Simulation summary

PET-MAD-S 1.6 (machine-learned potential) gives substitutional Pd on the Ag site (next to 10 Ag and 2 Al) in AgAl [P2/m, no. 10] (substituted fraction x = 1/16) an energy of substitution of -0.7 eV.
PET-MAD-S 1.6 (machine-learned potential) predicts that substitutional Ti on the Ta site in anti-CdI2-type CTa$_{2}$ (substituted fraction x = 1/18) has an energy of substitution of -0.2 eV.
PET-MAD-S 1.6+D3(BJ) (machine-learned potential) predicts that substitutional C on the N site in InN [F$\bar{4}$3m, no. 216] (substituted fraction x = 1/16) has an energy of substitution of 3.1 eV.
r²SCAN+rVV10 predicts that substitutional Sn on the Hf site in tetragonal H$_{2}$Hf (substituted fraction x = 1/16) (remark: doubtful: it includes the strain energy of another functional's geometry) has an energy of substitution of 4.5 eV.
PBE gives substitutional Te on the Sb site in As$_{2}$Ga$_{2}$InSb [P3m1, no. 156] (substituted fraction x = 1/4) (remark: doubtful: it includes the strain energy of another functional's geometry) an energy of substitution of 0.0 eV.
MACE-MPA-0+D3(BJ) (machine-learned potential) predicts that substitutional I on the S site (site 3 of 5) in Hf$_{3}$S$_{5}$Se$_{3}$Zr [Pm, no. 6] (substituted fraction x = 1/10) has an energy of substitution of 0.5 eV.
PBE predicts that substitutional Si on the Al site in AlGa$_{2}$InSb$_{4}$ [Pmm2, no. 25] (substituted fraction x = 1/4) (remark: doubtful) has an energy of substitution of 1.2 eV.
PET-OMat-S+D3(BJ) (machine-learned potential) gives substitutional Ge on the Sb site (next to 2 Se and 4 Te) in ordered Sb$_{2}$Se$_{1.5}$Te$_{1.5}$ [P$\bar{1}$, no. 2] (substituted fraction x = 1/12) an energy of substitution of -0.1 eV.